Simulation summary

Al₃Ir in P6₃/mmc, #194
functional: DFT-r2SCAN
ρ_calc: 7.43 g/cm3
decomposition energy (negative if stable): -15 meV per atom
cohesive energy of the solid: 5.22 eV per atom
density of states at the Fermi energy: 0.22 per eV per atom

Zn₂Li₅N₃ in R3m, #160
functional: DFT-r2SCAN
K_0: 67 GPa